First-principles data

layered hexagonal (held flat) GaN with Mg on 2.08% of the cation sites and O on 2.08% of the anion sites, stress-free, one quasi-random Ga47MgN47O cell | LDA (remark: not checked against measurements) | total energy relative to the wurtzite structure 464.7 meV per formula unit
La-doped zinc-blende Al₀.₇₅Sc₀.₂₅N (12.5% of cations replaced), stress-free, Al₃₀Sc₁₂La₆N₄₈ SQS supercell, one configuration | r2SCAN+rVV10 (remark: not checked against measurements) | total energy relative to the wurtzite structure 88.5 meV per formula unit
zinc blende GaN with Zn on 4.17% of the cation sites and Hf on 4.17% of the cation sites, stress-free, one quasi-random Ga44Zn2Hf2N48 cell | HSE06 on r2SCAN+rVV10 geometries (remark: not checked against measurements) | total energy relative to the wurtzite structure 30.7 meV per formula unit
Er-doped zinc-blende GaN (8.33% of cations replaced), stress-free, Ga₄₄Er₄N₄₈ SQS supercell, one configuration | r2SCAN (remark: not checked against measurements) | total energy relative to the wurtzite structure 25.1 meV per formula unit
Ga-doped zinc-blende Al₀.₆₇Sc₀.₃₃N (25% of cations replaced), stress-free, Al₂₀Sc₁₆Ga₁₂N₄₈ SQS supercell, one configuration | r2SCAN+rVV10 (remark: not checked against measurements) | total energy relative to the wurtzite structure 85.7 meV per formula unit
AlN in the NaCl (B1) structure containing 8.33% zinc and 8.33% hafnium on the metal sites, stress-free, Al₄₀Zn₄Hf₄N₄₈ SQS supercell, one configuration | LDA (remark: the same calculation in r2SCAN+rVV10 missed its lab check) | total energy relative to the wurtzite structure 191.6 meV per formula unit
planar-constrained hexagonal h-AlN with 16.7% of the cations replaced by Er, stress-free, Al₄₀Er₈N₄₈ SQS supercell, one configuration | PBEsol (remark: not checked against measurements) | total energy relative to the wurtzite structure 186.7 meV per formula unit
layered hexagonal (held flat) Al0.75Sc0.25N with In on 8.33% of the cation sites, stress-free, one quasi-random Al32Sc12In4N48 cell | r2SCAN (remark: not checked against measurements) | total energy relative to the wurtzite structure 159.1 meV per formula unit
Sc-doped zinc-blende GaN (33.3% of cations replaced), stress-free, Ga₃₂Sc₁₆N₄₈ SQS supercell, one configuration | PBEsol (remark: not checked against measurements) | total energy relative to the wurtzite structure 28.0 meV per formula unit
Ga₀.₇₅Sc₀.₂₅N in the NaCl (B1) structure containing 8.33% lanthanum on the metal sites, stress-free, Ga₃₂Sc₁₂La₄N₄₈ SQS supercell, one configuration | PBEsol (remark: the same calculation in r2SCAN+rVV10 missed its lab check) | total energy relative to the wurtzite structure 390.9 meV per formula unit
layered hexagonal (flat-constrained) Al₀.₈₃Sc₀.₁₇N anion-doped with O on 12.5% of anion sites and charge-compensated by vacancies on 4.17% of cation sites, stress-free, Al₃₈Sc₈N₄₂O₆ SQS supercell, one configuration | LDA (remark: not checked against measurements) | total energy relative to the wurtzite structure 82.0 meV per formula unit
layered hexagonal (held flat) Al0.67Sc0.33N with Lu on 2.08% of the cation sites, stress-free, one quasi-random Al31Sc16LuN48 cell | r2SCAN (remark: not checked against measurements) | total energy relative to the wurtzite structure 83.4 meV per formula unit
rock-salt GaN with 6.25% Zr substitution and 2.08% compensating cation vacancies (both per cation site), stress-free, Ga₄₄Zr₃N₄₈ SQS supercell, one configuration | r2SCAN+rVV10 (remark: this method missed its lab check) | total energy relative to the wurtzite structure 717.5 meV per formula unit
Y-doped zinc-blende GaN (25% of cations replaced), stress-free, Ga₃₆Y₁₂N₄₈ SQS supercell, one configuration | r2SCAN (remark: not checked against measurements) | total energy relative to the wurtzite structure 77.6 meV per formula unit
Al₀.₇₅Sc₀.₂₅N in the flat-layer P6_3/mmc-type hexagonal structure (planarity imposed), cation sites 18.8% occupied by Zr and 6.25% vacant for charge neutrality, stress-free, Al₂₄Sc₁₂Zr₉N₄₈ SQS supercell, one configuration | HSE06 on r2SCAN+rVV10 geometries (remark: not checked against measurements) | total energy relative to the wurtzite structure 34.7 meV per formula unit
rock salt AlN with Sc on 33.3% of the cation sites, stress-free, one quasi-random Al32Sc16N48 cell | r2SCAN (remark: the same calculation in r2SCAN+rVV10 missed its lab check) | total energy relative to the wurtzite structure 163.4 meV per formula unit
layered hexagonal (held flat) AlN with B on 25% of the cation sites, stress-free, one quasi-random Al36B12N48 cell | PBEsol (remark: not checked against measurements) | total energy relative to the wurtzite structure 280.6 meV per formula unit
Sc-alloyed AlN in the layered hexagonal phase (layers held flat, 16.7% Sc on cation sites, ordered in full columns along c), fully relaxed Al₄₀Sc₈N₄₈ supercell | PBEsol (remark: not checked against measurements) | total energy relative to the wurtzite structure 126.2 meV per formula unit
GaN:Mg,Ti (25 and 25 cat%, respectively), layered hexagonal structure with the layers fixed flat, stress-free, Ga₂₄Mg₁₂Ti₁₂N₄₈ SQS supercell, one configuration | LDA (remark: not checked against measurements) | total energy relative to the wurtzite structure 123.3 meV per formula unit
B-doped zinc-blende Al₀.₇₅Sc₀.₂₅N (4.17% of cations replaced), stress-free, Al₃₄Sc₁₂B₂N₄₈ SQS supercell, one configuration | HSE06 on r2SCAN+rVV10 geometries (remark: not checked against measurements) | total energy relative to the wurtzite structure 96.1 meV per formula unit
rock-salt Al₀.₇₅Sc₀.₂₅N with 12.5% Ti substitution and 4.17% compensating cation vacancies (both per cation site), stress-free, Al₂₈Sc₁₂Ti₆N₄₈ SQS supercell, one configuration | r2SCAN+rVV10 (remark: this method missed its lab check) | total energy relative to the wurtzite structure 32.4 meV per formula unit
planar-constrained hexagonal h-ZnO with 33.3% of the cations replaced by Ca, stress-free, Zn₃₂Ca₁₆O₄₈ SQS supercell, one configuration | HSE06 on r2SCAN+rVV10 geometries (remark: not checked against measurements) | total energy relative to the wurtzite structure 69.9 meV per formula unit
rock-salt AlN with 6.25% Ge substitution and 2.08% compensating cation vacancies (both per cation site), stress-free, Al₄₄Ge₃N₄₈ SQS supercell, one configuration | HSE06 on r2SCAN+rVV10 geometries (remark: the same calculation in r2SCAN+rVV10 missed its lab check) | total energy relative to the wurtzite structure 307.1 meV per formula unit
layered hexagonal (held flat) Al0.75Sc0.25N with compensating vacancies on 4.17% of the cation sites and compensating vacancies on 4.17% of the N sites, stress-free, Al₃₄Sc₁₂N₄₆ SQS supercell, one configuration | HSE06 on r2SCAN+rVV10 geometries (remark: not checked against measurements) | total energy relative to the wurtzite structure 68.5 meV per formula unit
Mg-doped zinc-blende ZnO (50% of cations replaced), stress-free, Zn₂₄Mg₂₄O₄₈ SQS supercell, one configuration | PBEsol (remark: not checked against measurements) | total energy relative to the wurtzite structure 23.9 meV per formula unit
Li/In co-doped zinc-blende ZnO (4.17% Li and 4.17% In, as fractions of cation sites), stress-free, Zn₄₄Li₂In₂O₄₈ SQS supercell, one configuration | HSE06 on r2SCAN+rVV10 geometries (remark: not checked against measurements) | total energy relative to the wurtzite structure 33.3 meV per formula unit
zinc blende Al0.83Sc0.17N with Gd on 8.33% of the cation sites, stress-free, one quasi-random Al36Sc8Gd4N48 cell | HSE06 on r2SCAN+rVV10 geometries (remark: not checked against measurements) | total energy relative to the wurtzite structure 88.2 meV per formula unit
layered hexagonal (held flat) ZnO with Na on 25% of the cation sites and Ga on 25% of the cation sites, stress-free, one quasi-random Zn24Na12Ga12O48 cell | PBEsol (remark: not checked against measurements) | total energy relative to the wurtzite structure 55.3 meV per formula unit
rock salt AlN with B on 8.33% of the cation sites and Lu on 8.33% of the cation sites, stress-free, one quasi-random Al40B4Lu4N48 cell | LDA (remark: the same calculation in r2SCAN+rVV10 missed its lab check) | total energy relative to the wurtzite structure 239.9 meV per formula unit
GaN in the NaCl (B1) structure containing 16.7% lutetium on the metal sites, stress-free, Ga₄₀Lu₈N₄₈ SQS supercell, one configuration | PBEsol (remark: the same calculation in r2SCAN+rVV10 missed its lab check) | total energy relative to the wurtzite structure 600.9 meV per formula unit
Ca/Zr co-doped zinc-blende GaN (12.5% Ca and 12.5% Zr, as fractions of cation sites), stress-free, Ga₃₆Ca₆Zr₆N₄₈ SQS supercell, one configuration | r2SCAN+rVV10 (remark: not checked against measurements; sensitive to the k-mesh or electronic state) | total energy relative to the wurtzite structure 40.3 meV per formula unit
AlN in the NaCl (B1) structure containing 4.17% scandium on the metal sites, stress-free, Al₄₆Sc₂N₄₈ SQS supercell, one configuration | PBEsol (remark: the same calculation in r2SCAN+rVV10 missed its lab check) | total energy relative to the wurtzite structure 186.0 meV per formula unit